* BaGeO<sub>2</sub>(SO<sub>4</sub>) (#2): r2SCAN+rVV10 net spin moment 0.00 μ_B/atom